Computed values

| Compound | Case | Theory | Remark | ¹⁷O NMR quadrupolar coupling parameter C_Q [MHz] | Quadrupolar asymmetry |
|---|---|---|---|---|---|
| InGaZnO4 in a low-density amorphous state at 5.24 g/cm³ | O atom (bonded to 2 In, 1 Ga and 1 Zn; 2.68 Å from the defect) at an O vacancy (charge 0; the missing O was bonded to 2 In and 2 Zn; nearest metals In at 1.7 Å, Zn at 1.9 Å, In at 2.1 Å, Zn at 2.1 Å and Ga at 3.4 Å) | r²SCAN | such values missed their lab check; a learned potential made the glass | 2.22 | 0.89 |